We ran DFT-r2SCAN on an O atom (bonded to 2 Ga and 1 Zn at 1.82 to 1.96 Å) in amorphous Ga-Zn mixed oxide with a molar Ga-to-Zn ratio of 2:1 (defect-free, melt-quenched sample 6) (remark: such values missed their lab check; a learned potential made the glass) and found that its ¹⁷O C_Q is 5.89 MHz and its electric field gradient asymmetry parameter is 0.54.
When an In atom (bonded to 7 O; 3.19 Å from the defect) at interstitial H (charge -1; as H on metal; nearest metals In at 1.8 Å, In at 2.1 Å, In at 2.8 Å, Ga at 3.1 Å and In at 3.2 Å) in amorphous In-Ga-Zn-O (In:Ga:Zn = 2:1:1) is calculated with HSE06 on r2SCAN geometries (remark: such values missed their lab check, which had only other elements; a learned potential made the glass; usually not the lowest form at this charge), the ¹¹⁵In C_Q is -271 MHz.
We ran BEEF-vdW on rev-vdW-DF2 geometries on an ordered monolayer of the carboxylic acid C11H5F17O2 (R-COOH → RCOO* + H*, R = 1H,1H,2H,2H-perfluorodecyl, H* on a surface anion) on bare β-Ga2O3(010) (1.46 molecules per nm², 1 per cell) (remark: this kind of calculation missed its lab check; such changes were mostly too negative) and found that its work function shift relative to the uncoated surface, from the vacuum potential step in the absence of band bending is -0.66 eV.
When randomly placed B atoms on Si sites in CoSi in P213 (6.2 per 100 lattice sites, or 12% of the Si sites, begun with parallel moments) is calculated with DFT-PBEsol, the mean absolute value of the on-site magnetic moments mi is 0.02 μ_B and the highest absolute value of the atom-resolved magnetic moments mi is 0.34 μ_B.
We ran DFT-r2SCAN on interstitial P in TiSi2 in Cmcm (most stable site, P takes a site of Si and pushes that atom out, P next to 2 Si and 6 Ti, host Si displaced off the lattice sites, P taken from PH3 with release of H2) (remark: not checked against measurements; the lowest interstitial has a host atom off its site, which may take a high barrier to reach; in the undisturbed crystal it would dissolve less, bind to vacancies more strongly and perhaps move faster) and found that its energy of solution ΔE_sol (ZPE not included) is 4.46 eV and its heat of solution with zero-point correction is 4.28 eV.
We ran r2SCAN+rVV10 on monoclinic Hf0.75Zr0.25O2, space group P21/c, with Ti substituted on 6.25% of the cation sublattice (stress-free, Hf23Zr7Ti2O64 SQS supercell, one configuration) and found that its density is 8.916 g/cm3 and its effective polar phonon frequency is 341 1/cm.
When a Sn atom (in C3H10NOSn; bonded to O, C and N, and to 2 O of the surface) of the adsorbed product of the step O-SnMe(NMe2)2* + H2O → O-SnMe(NMe2)(OH)* + HNMe2 (earlier: SnMe(NMe2)3 binds at O-H and loses NMe2 as HNMe2) on amorphous InGaZnO4 with 6.9 OH per nm² (coverage 0.86 per nm²) is calculated with r2SCAN ΔSCF on r2SCAN+rVV10 geometries (remark: its lab check passed, but had no case like this; one small patch, and a learned potential made the glass; the surface is metastable, as it has a lower form; its calibration, in a metal, may not carry over; the product may have lower forms), the Sn 3d5/2 BE (vs. E_vac of the adsorbate-free surface, one-point calibration to experiment) is 491.63 eV.
We ran B3LYP-D4/C-PCM with no outer waters on [Hg(C10H12N2O8)(H2O)]²⁻(aq) (distorted capped trigonal prismatic, singlet, ligand bound by 2 amine N and 4 carboxyl O; ligand, in any protonation state: ethylenediaminetetraacetate) and found that its highest normal-mode frequency (harmonic) is 3811 1/cm.
When As on N's site next to Fe on Ga's site in wurtzite GaN in P63mc (in its lowest form at each charge) is calculated with DFT-HSE06 (remark: not checked against measurements), the lowest eigenvalue of the elastic dipole tensor in charge state +1, with the Fermi level at the VBM (positive for lattice expansion) is 11.0 eV, the middle principal elastic dipole moment at charge +1, Fermi level at VBM (sign convention: positive expands the crystal) is 24.1 eV and the maximum principal elastic dipole, charge +1, EF − E_VBM = 0 (positive for expansion) is 24.1 eV.
When Pd on Ti's site in rutile TiO2 in P42/mnm (net spin 1 μB at charge -1 and 2 μB at charge -2) is calculated with HISS (remark: depends on the cell's size; the host also self-traps holes; such values missed their lab check), the emission FWHM at 0 K for hole capture in charge state -2 is 0.65 eV.
When cleavage of the Si–O bond in Si(CH3)(OH)2-OSiH3, a molecular model of low-k organosilicate glass, by the F⁻ ion in water (6 added explicit waters, c(etchant) = 1 mol/L, along the associative path) is calculated with LC-ωPBE-D3(BJ)/SMD//B3LYP-D4 (remark: this method missed its lab check), the ΔG of the reactant complex vs. separated reactants (25 °C) is 3.5 kJ/mol, the first transition-state free energy referenced to the reactants at infinite separation (silicon–fluorine bond formation, 25 °C) is 41.6 kJ/mol, the ΔGIM relative to the sum of the isolated reactants (adduct intermediate, T = 25 °C) is 41.8 kJ/mol, the ΔG(isolated reactants → transition state 2) for cleavage of the Si–O bond at 25 °C is 65.8 kJ/mol and the Gibbs energy ΔG of the post-reactive complex relative to the reactants at infinite separation (25 °C) is 27.6 kJ/mol.
When an O vacancy (charge 0; 2.7 Å into the amorphous Hf0.5Zr0.5O2 from the interface; nearest its centre are Zr at 1.9 Å, O at 2.0 Å and Hf at 2.0 Å) in a stack of a-Hf0.5Zr0.5O2-coated a-SiO2 is calculated with PBEsol on HSE06 geometries (remark: atoms' shifts narrowly missed their lab check; one small model of the interface), the defect-induced initial-state Zr 3d core-level shift for one atom 1.9 Å from the defect center is -0.31 eV, the defect-induced initial-state O 1s core-level shift for one atom 2.0 Å from the defect center is 0.33 eV, the defect-induced initial-state Hf 4f core-level shift for one atom 2.0 Å from the defect center is -0.19 eV, the defect-induced initial-state Hf 4f core-level shift for one atom 2.1 Å from the defect center is -0.11 eV, the defect-induced initial-state O 1s core-level shift for one atom 2.4 Å from the defect center is 0.13 eV and the defect-induced initial-state O 1s core-level shift for one atom 2.5 Å from the defect center is 0.15 eV.
When a free-standing (101) slab of tetragonal (P42/nmc) HfO2 with 6 cation layers (planes indexed in a 3.6 Å × 3.6 Å × 5.2 Å cell, no surface passivation, 2 substitutional In (Hf site, 2nd cation layer) and 1 vacant O site per 45 Å² cell) is calculated with r2SCAN on r2SCAN+rVV10 geometries (remark: the same calculation in r2SCAN+rVV10 missed its lab check; the doped film is only metastable; the doped film is only metastable with the dopants in the middle; includes a rearrangement of a face with the dopants in the middle), the segregation energy per In atom from the film center, negative if favored is -0.394 eV per In.
We ran r2SCAN+rVV10 on an unsupported 8-cation-layer (101) slab cleaved from ferroelectric o-Hf0.5Zr0.5O2 (Pca21) (3 OH⁻ attached to the positive polar surface and 3 H⁺ to the negative one per 74 Å², 1×2 in-plane supercell, polar c axis, Hf planes alternating with Zr planes) (remark: not checked against measurements; includes the effect of the field from its faces' net charge; the bare film is only metastable) and found that its formation energy per pair of surface charges from the clean film and H2O (negative when energetically favoured) is -2.699 eV.
When a surface Si atom (bonded to H, Si and 2 Ge; 1.6 Å below the adsorbate-free surface's top heavy atom) beside reacted SiHMe3 (split into C3H10OSi (with OH from the slab, with no bond to the surface) and H (on Si)) on Si0.5Ge0.5(100) surface with OH bound to the Si atom and H to the Ge atom of each dimer, on alternating sides of the row (at a coverage of 0.82/nm²) is calculated with r2SCAN on r2SCAN+rVV10 geometries (remark: one random arrangement of the alloy; other products may be lower), the ground-state QTAIM charge of Si is 0.86 e and the Bader charge of Si with the core hole (hole charge included) is -0.26 e.
When Ge on Al's site next to Hf on Al's site in wurtzite AlN in P63mc (charge -1, spin 1/2, about Cs symmetry, nucleus: Hf with 4 N at 2.00 to 2.23 Å and 1 Ge at 2.59 Å, part of the defect and with the most spin) is calculated with r2SCAN on HSE06 geometries, the net unpaired spin inside the atomic Voronoi polyhedron is 0.367 electrons.